According to PBE0-D3(BJ)//ωB97X-D3(BJ), gaseous YCl3(NCMe) (name: (acetonitrile)trichloroyttrium) (remark: not checked against measurements) has an ionization energy without geometry relaxation of 10.02 eV, an adiabatic IP of 9.40 eV, a vertical electron affinity (VEA) of 0.39 eV, an electron affinity (adiabatic) of 1.43 eV and a first VDE of the corresponding monoanion of 2.97 eV.